Simulation summary

r²SCAN gives a neutral In-on-P antisite defect (site 3 of 4) in In6GaP4As3 (P1) (supercell size: 28 atoms) (remark: doubtful) a net magnetic moment of the simulation cell (spin only) of 0.167 μ_B and a maximum site-projected spin moment of 0.025 μ_B.

HSE predicts that Na3NpO4 (Fmmm) has a net magnetic moment of the simulation cell (spin only) of 8 μ_B and a maximum site-projected spin moment of 1.756 μ_B.

r²SCAN predicts that a Fe substitutional on Au in AuAl (Pnma) (6.25% Fe-doped) (remark: doubtful) has a net magnetic moment of the simulation cell (spin only) of 1.573 μ_B.

rVV10 predicts that a neutral Se vacancy (site 1 of 5) in HfZr4Se10 (C2/m) (30-atom cell) (remark: doubtful) has a net magnetic moment of the simulation cell (spin only) of 0.374 μ_B and a maximum site-projected spin moment of 0.045 μ_B.

GGA-PBEsol predicts that a neutral U vacancy defect in UCu5 (F-43m) (supercell size: 24 atoms) (remark: doubtful: the cells may be in different spin or electronic states, so their differences needn't come from the stated change) has a net magnetic moment of the simulation cell (spin only) of 5.11 μ_B.

PBEsol+U gives In substituting for Mg in MgPtO3 (R3c) (1 in 8) (remark: doubtful) a net magnetic moment of the simulation cell (spin only) of 0.401 μ_B and a maximum site-projected spin moment of 0.032 μ_B.

LDA gives a Ga substitutional on Ge (site 2 of 3) in Ge3Zr2TiO9 (P3) (1 out of 9) a net magnetic moment of the simulation cell (spin only) of 1 μ_B and a maximum site-projected spin moment of 0.371 μ_B.

LDA+U gives a neutral O vacancy defect (4-fold site) in RbFeS2O8 (P-3) (supercell size: 36 atoms) (remark: not the ground state) a net magnetic moment of the simulation cell (spin only) of 15 μ_B and a maximum site-projected spin moment of 4.193 μ_B.

TASK predicts that a neutral Li-on-Fe antisite in LiAc2FeO6 (Fm-3m) (40-atom cell) (remark: not the ground state) has a net magnetic moment of the simulation cell (spin only) of 4.997 μ_B and a maximum site-projected spin moment of 2.851 μ_B.

vdW-DF-C09 predicts that a Se substitutional on N in Y2CN2O2 (P-3m1) (1 out of 18) has a net magnetic moment of the simulation cell (spin only) of 1 μ_B and a maximum site-projected spin moment of 0.452 μ_B.

LDA predicts that a neutral Cl vacancy defect in Rb2MnHgCl6 (R-3) (supercell size: 30 atoms) (remark: not the ground state) has a net magnetic moment of the simulation cell (spin only) of 14 μ_B and a maximum site-projected spin moment of 4.653 μ_B.

LDA predicts that a Ga substitutional on Cd (next to 4 Te) in ordered Cd0.4Zn0.6S0.4Te0.6 (Cm) (1 out of 6) (remark: doubtful) has a net magnetic moment of the simulation cell (spin only) of 0.334 μ_B and a maximum site-projected spin moment of 0.053 μ_B.

r2SCAN+D3(BJ) predicts that a neutral I vacancy defect (site 3 of 3) in Y2I3 (C2/m) (supercell size: 30 atoms) has a net magnetic moment of the simulation cell (spin only) of 1 μ_B and a maximum site-projected spin moment of 0.166 μ_B.

GGA-PBEsol gives a Hf substitutional on Bi in MnBiSe2I (C2/m) (1 out of 6) (remark: not the ground state) a net magnetic moment of the simulation cell (spin only) of 29 μ_B and a maximum site-projected spin moment of 4.356 μ_B.

HSE predicts that a neutral Fe vacancy defect in alpha-FeSO4 (supercell size: 36 atoms) has a net magnetic moment of the simulation cell (spin only) of 22 μ_B and a maximum site-projected spin moment of 4.189 μ_B.

WC predicts that a neutral I vacancy in Cd4AsSe2I (I-42m) (32-atom cell) (remark: doubtful) has a net magnetic moment of the simulation cell (spin only) of 0.108 μ_B and a maximum site-projected spin moment of 0.003 μ_B.

r²SCAN predicts that a P substitutional on Se in Ag3NO3Se (R3c) (1 out of 4) has a net magnetic moment of the simulation cell (spin only) of 1 μ_B and a maximum site-projected spin moment of 0.230 μ_B.

GGA-PBEsol predicts that a C substitutional on O (site 1 of 2) in trirutile ZnTa2O6 (4.17% C-doped) has a net magnetic moment of the simulation cell (spin only) of 2 μ_B.

r²SCAN predicts that a Zr substitutional on Ta (site 2 of 2) in SrTa2V2O11 (Cm) (1 out of 4) has a net magnetic moment of the simulation cell (spin only) of 1 μ_B and a maximum site-projected spin moment of 0.205 μ_B.

optB86b-vdW predicts that a B substitutional on C in PbCO2Cl (C2/m) (1 out of 8) has a net magnetic moment of the simulation cell (spin only) of 1 μ_B and a maximum site-projected spin moment of 0.157 μ_B.

r2SCAN+rVV10 gives a neutral O vacancy defect (site 2 of 2) in orthorhombic perovskite ScCrO3 (supercell size: 40 atoms) (remark: not the ground state) a net magnetic moment of the simulation cell (spin only) of 24 μ_B and a maximum site-projected spin moment of 2.579 μ_B.

GGA-PBEsol gives a Zn substitutional on In (next to 1 As and 3 Sb) in InAl2As2Sb (P3m1) (1 out of 8) (remark: doubtful: the moment doesn't fit the electron count, so bands are partly filled on this k-mesh) a net magnetic moment of the simulation cell (spin only) of 0.633 μ_B and a maximum site-projected spin moment of 0.049 μ_B.

AM05+U gives Ga substituting for Fe in Ba3FeO4 (R-3c) (1 in 4) (remark: doubtful) a net magnetic moment of the simulation cell (spin only) of 12.99 μ_B.

GGA-PBEsol gives a Li substitutional on Nb in monoclinic wolframite ScNbO4 (1 out of 4) a net magnetic moment of the simulation cell (spin only) of 4 μ_B and a maximum site-projected spin moment of 0.623 μ_B.

HSE06+D3(BJ) gives a Si substitutional on Ga in ordered In0.75Ga0.25Te0.25Se0.75 (R3m) (1 out of 4) (remark: doubtful) a net magnetic moment of the simulation cell (spin only) of 0.000 μ_B and a maximum site-projected spin moment of 0.000 μ_B.

r²SCAN gives a C substitutional on P (site 2 of 2) in InGa2PAs2 (P3m1) (1 out of 8) (remark: doubtful: the moment doesn't fit the electron count, so bands are partly filled on this k-mesh) a net magnetic moment of the simulation cell (spin only) of 0.547 μ_B and a maximum site-projected spin moment of 0.031 μ_B.

r2SCAN+rVV10 gives a neutral Cl vacancy defect (site 2 of 2) in Fr4AuCl3 (Cmmm) (supercell size: 32 atoms) a net magnetic moment of the simulation cell (spin only) of 1 μ_B and a maximum site-projected spin moment of 0.020 μ_B.

GGA-PBEsol predicts that a Br substitutional on Se (site 1 of 2) in Li2BaSiSSe3 (Cm) (1 out of 12) has a net magnetic moment of the simulation cell (spin only) of 1 μ_B and a maximum site-projected spin moment of 0.241 μ_B.

LDA predicts that a neutral Zn vacancy (site 4 of 6) in MgZn6S7 (R3m) (42-atom cell) (remark: doubtful) has a net magnetic moment of the simulation cell (spin only) of 0.379 μ_B and a maximum site-projected spin moment of 0.086 μ_B.

r2SCAN+rVV10 gives an I substitutional on S in IrSF (R3m) (1 out of 16) a net magnetic moment of the simulation cell (spin only) of 1 μ_B and a maximum site-projected spin moment of 0.163 μ_B.

TASK gives a Bi substitutional on Te in KHgTlTe (F-43m) (1 out of 8) a net magnetic moment of the simulation cell (spin only) of 0.978 μ_B and a maximum site-projected spin moment of 0.330 μ_B.

r²SCAN gives an As substitutional on O (2-fold site) in ZnWO4 (P2/c) (1 out of 16) a net magnetic moment of the simulation cell (spin only) of 1 μ_B and a maximum site-projected spin moment of 0.355 μ_B.